First-principles data

Task: estimate the LAK on r2SCAN geometries result for an O atom (bonded to 3 In and 1 Ga; to 2 In and 1 Ga without the defect; 2.97 Å from the defect) at an O vacancy holding two H (charge +2; as one H on metal and a hydroxyl; the missing O was bonded to 1 In, 1 Ga and 1 Zn; nearest metals Zn at 1.7 Å, Ga at 2.0 Å, In at 2.8 Å, Zn at 3.3 Å and Zn at 3.3 Å) in a-In–Ga–Zn–O with cation ratio In:Ga:Zn = 5:1:6 (remark: such values missed their lab check; a learned potential made the glass).
Answer: ¹⁷O quadrupolar coupling constant C_Q -4.01 MHz

Q: What does rev-vdW-DF2//r2SCAN+rVV10 give for the reaction PhCOOH → C7H5O2* + H* (by O-H scission; PhCOOH = benzoic acid) on bare Mo(110) (1.12 nm² cell) (remark: not checked against measurements)?
A: The ΔE, separated reactants → adsorbed products is -4.64 eV.

Q: What does r²SCAN give for an O atom (neighbours Ga at 1.83 Å (which has 4 O), Zn at 1.94 Å (4 O), In at 2.18 Å (5 O)) in a-In–Ga–Zn–O with cation ratio In:Ga:Zn = 1:3:6 (quenched, defect-free, sample ID 3) (remark: not checked against measurements; a learned potential made the glass)?
A: The initial-state ΔBE(O 1s) vs. the O mean in the defect-free film is -0.09 eV.

Task: estimate the HSE06-D3(BJ)//r2SCAN+rVV10 result for the etch step (*CH2)SiF2(CH3) + H2O(g) → *CH3 + SiF2(CH3)(OH)(g) (H2O breaking the last Si-C back bond) on α-cristobalite SiO2(101) with 4.9 single silanols per nm² (1.63 nm² cell).
Answer: calculated initial thin-slab band gap including surface states 7.41 eV, energy of the highest occupied state of the initial slab, referenced to vacuum -8.80 eV, LUMO level of the slab before the etch step (E_vac = 0) -1.39 eV, calculated band gap of the thin slab at the transition state, including surface states 5.68 eV, calculated electronic band gap of the thin slab model at the end of the step, including surface states, with any evolved gas removed 7.48 eV and vacuum-referenced energy of the slab's highest occupied state after reaction and desorption of any volatile product -8.80 eV